{"formula": "bare bixbyite In2O3(111)", "case": "surface In atom (bonded to 4 O, and to 2 F of the adsorbate; 1.2 Å below the adsorbate-free surface's top heavy atom) beside reacted F2 (split into 2 × F (on In)), coverage 0.56 per nm²", "xc": "PBEsol ΔSCF on r2SCAN+rVV10 geometries", "remark": "its lab check passed, but had no case like this; other products may be lower", "indium 3d5/2 core-electron binding energy shift (ΔCEBE) from the same level in the substrate [eV]": 0.60}